First-principles data

At the DFT (LDA) level, a 2D slab of MoSTe (No. 59) (1 layer) shows an E_vac − E_CBM of 4.17 eV.